DFT results

LAK ΔSCF on r²SCAN geometries predicts that an O atom (neighbours Ga at 1.85 Å (which has 5 O), Ga at 1.87 Å (4 O), In at 2.19 Å (5 O)) in InGaZnO<sub>4</sub> in a low-density amorphous state at 5.53 g/cm³ (non-defective cell, melt-quench realization 5) (remark: not checked against measurements; a learned potential made the glass) has an oxygen 1s core-level binding energy minus its mean value in the film without defects of -0.18 eV.